Computed values

compound, symmetry, theory, result
cubic Ca4Pt7Ge6, Im-3m, r2SCAN, interband ε2 (3 eV) 9.2; interband ε2 (5 eV) 6.7
cubic ScPd2Zn, Fm-3m, r2SCAN, formation energy -0.8 eV per atom
trigonal KTi3Si2O(PO4)6, P-31c, r2SCAN+U, "electrons per atom (filled shells, K 3p) 6.0; band centre from the Fermi level (filled shells, K 3p) -14.67 eV; electrons per atom (filled shells, Ti 3d) 1.9; band centre from the Fermi level (filled shells, Ti 3d) -6.07 eV; electrons per atom (filled shells, Si 3p) 0.9; band centre from the Fermi level (filled shells, Si 3p) -9.15 eV"
rhombohedral Ni4CuZn3, R-3m, r2SCAN, mean interband ε2 from 800 to 2500 nm 32